DFT results

Cs5RbAu6 (space group #71) / r2SCAN / average net Bader charge per Cs atom 0.77 e / average net Bader charge per Rb atom 0.79 e / average net Bader charge per Au atom -0.77 e
Rb2KCaCl5 (space group #71) / r2SCAN+rVV10 / average net Bader charge per Rb atom 0.86 e / average net Bader charge per K atom 0.91 e / average net Bader charge per Ca atom 1.57 e / average net Bader charge per Cl atom -0.84 e
Mn2CrVSe6 (space group #146) / r2SCAN / average net Bader charge per Mn atom 1.19 e / average net Bader charge per Cr atom 1.24 e / average net Bader charge per V atom 1.37 e / average net Bader charge per Se atom -0.83 e
Y12Ni5Sn (space group #71) / r2SCAN / average net Bader charge per Y atom 1.09 e / average net Bader charge per Ni atom -2.12 e / average net Bader charge per Sn atom -2.43 e
Nb2Mn5AlB2 (space group #127) / r2SCAN / average net Bader charge per Nb atom 1.07 e / average net Bader charge per Mn atom -0.16 e / average net Bader charge per Al atom 0.85 e / average net Bader charge per B atom -1.10 e
LiH2AsO4 (space group Pna21) / r2SCAN / average net Bader charge per Li atom 0.91 e / average net Bader charge per H atom 0.67 e / average net Bader charge per As atom 2.84 e / average net Bader charge per O atom -1.27 e
La4CBi2 (space group #139) / r2SCAN+rVV10 / average net Bader charge per La atom 1.37 e / average net Bader charge per C atom -2.00 e / average net Bader charge per Bi atom -1.74 e
La6BO6N3 (space group #63) / r2SCAN / average net Bader charge per La atom 2.04 e / average net Bader charge per B atom 2.14 e / average net Bader charge per O atom -1.39 e / average net Bader charge per N atom -2.00 e
Ni5PdCu6 (space group Immm) / r2SCAN / average net Bader charge per Ni atom -0.01 e / average net Bader charge per Pd atom -0.40 e / average net Bader charge per Cu atom 0.08 e
BaCuAsF (space group #129) / r2SCAN / average net Bader charge per Ba atom 1.54 e / average net Bader charge per Cu atom 0.18 e / average net Bader charge per As atom -0.86 e / average net Bader charge per F atom -0.86 e
ZnSnTeO6 (space group P-31c) / r2SCAN / average net Bader charge per Zn atom 1.40 e / average net Bader charge per Sn atom 2.65 e / average net Bader charge per Te atom 3.47 e / average net Bader charge per O atom -1.25 e
La10MgGa9O30 (space group P-1) / r2SCAN / average net Bader charge per La atom 2.15 e / average net Bader charge per Mg atom 1.75 e / average net Bader charge per Ga atom 2.00 e / average net Bader charge per O atom -1.38 e
Ni2HfGeO6 (space group #146) / r2SCAN+U / average net Bader charge per Ni atom 1.31 e / average net Bader charge per Hf atom 2.71 e / average net Bader charge per Ge atom 2.54 e / average net Bader charge per O atom -1.31 e
ScTaFe2 (space group #123) / r2SCAN / average net Bader charge per Sc atom 1.42 e / average net Bader charge per Ta atom 0.87 e / average net Bader charge per Fe atom -1.14 e
Mg3In2Bi (space group P4/mmm) / r2SCAN / average net Bader charge per Mg atom 1.40 e / average net Bader charge per In atom -1.51 e / average net Bader charge per Bi atom -1.19 e
LaNb7O19 (space group #150) / r2SCAN / average net Bader charge per La atom 2.25 e / average net Bader charge per Nb atom 2.92 e / average net Bader charge per O atom -1.19 e